* amorphous Cu67W33: r2SCAN (remark: a learned potential made the glass; the alloy has partly unmixed; some cells are partly ordered; this method failed its lab check) total thermal conductivity λ at T = 100 K 2.36 W m⁻¹ K⁻¹, total thermal conductivity λ at T = 150 K 3.33 W m⁻¹ K⁻¹, total thermal conductivity λ at T = 200 K 4.26 W m⁻¹ K⁻¹, total thermal conductivity λ at T = 250 K 5.18 W m⁻¹ K⁻¹, total thermal conductivity λ at T = 400 K 7.99 W m⁻¹ K⁻¹, total thermal conductivity λ at T = 500 K 9.91 W m⁻¹ K⁻¹
* a-CuHf (atomic ratio Cu:Hf = 50:50): r2SCAN (remark: a learned potential made the glass; this method failed its lab check) total thermal conductivity λ at T = 600 K 8.59 W m⁻¹ K⁻¹
* amorphous W76Ni24: r2SCAN (remark: a learned potential made the glass; some cells are partly ordered; this method failed its lab check) total thermal conductivity λ at T = 100 K 2.20 W m⁻¹ K⁻¹, total thermal conductivity λ at T = 150 K 3.14 W m⁻¹ K⁻¹, total thermal conductivity λ at T = 200 K 4.06 W m⁻¹ K⁻¹, total thermal conductivity λ at T = 250 K 4.98 W m⁻¹ K⁻¹, total thermal conductivity λ at T = 400 K 7.73 W m⁻¹ K⁻¹, total thermal conductivity λ at T = 500 K 9.58 W m⁻¹ K⁻¹
* a-Zr–Cu–Al (67 at.% Zr, 28 at.% Cu and 5 at.% Al): r2SCAN (remark: a learned potential made the glass; this method failed its lab check) total thermal conductivity λ at T = 600 K 9.73 W m⁻¹ K⁻¹
* amorphous Zr63Ti27Al10: r2SCAN (remark: a learned potential made the glass; this method failed its lab check) total thermal conductivity λ at T = 100 K 1.97 W m⁻¹ K⁻¹, total thermal conductivity λ at T = 150 K 2.78 W m⁻¹ K⁻¹, total thermal conductivity λ at T = 200 K 3.56 W m⁻¹ K⁻¹, total thermal conductivity λ at T = 250 K 4.33 W m⁻¹ K⁻¹, total thermal conductivity λ at T = 400 K 6.64 W m⁻¹ K⁻¹, total thermal conductivity λ at T = 500 K 8.21 W m⁻¹ K⁻¹
* amorphous W50B40Ti10: r2SCAN (remark: a learned potential made the glass; this method failed its lab check) total thermal conductivity λ at T = 600 K 8.74 W m⁻¹ K⁻¹
* non-crystalline Mo–W–B–N (37 at.% Mo, 13 at.% W, 40 at.% B and 10 at.% N): r2SCAN (remark: a learned potential made the glass; this method failed its lab check) total thermal conductivity λ at T = 100 K 1.83 W m⁻¹ K⁻¹, total thermal conductivity λ at T = 150 K 2.60 W m⁻¹ K⁻¹, total thermal conductivity λ at T = 200 K 3.32 W m⁻¹ K⁻¹, total thermal conductivity λ at T = 250 K 4.02 W m⁻¹ K⁻¹, total thermal conductivity λ at T = 400 K 6.10 W m⁻¹ K⁻¹, total thermal conductivity λ at T = 500 K 7.52 W m⁻¹ K⁻¹
* a-Zr–Ni (65 at.% Zr and 35 at.% Ni): r2SCAN (remark: a learned potential made the glass; this method failed its lab check) total thermal conductivity λ at T = 100 K 2.00 W m⁻¹ K⁻¹, total thermal conductivity λ at T = 150 K 2.81 W m⁻¹ K⁻¹, total thermal conductivity λ at T = 200 K 3.59 W m⁻¹ K⁻¹, total thermal conductivity λ at T = 250 K 4.35 W m⁻¹ K⁻¹, total thermal conductivity λ at T = 400 K 6.64 W m⁻¹ K⁻¹, total thermal conductivity λ at T = 500 K 8.18 W m⁻¹ K⁻¹
* a-Ta–Ni (65 at.% Ta and 35 at.% Ni): r2SCAN (remark: a learned potential made the glass; this method failed its lab check) total thermal conductivity λ at T = 600 K 9.99 W m⁻¹ K⁻¹
* amorphous Pd80Si20: r2SCAN (remark: a learned potential made the glass; this method failed its lab check) total thermal conductivity λ at T = 100 K 3.08 W m⁻¹ K⁻¹, total thermal conductivity λ at T = 150 K 4.44 W m⁻¹ K⁻¹, total thermal conductivity λ at T = 200 K 5.79 W m⁻¹ K⁻¹, total thermal conductivity λ at T = 250 K 7.17 W m⁻¹ K⁻¹, total thermal conductivity λ at T = 400 K 11.4 W m⁻¹ K⁻¹, total thermal conductivity λ at T = 500 K 14.1 W m⁻¹ K⁻¹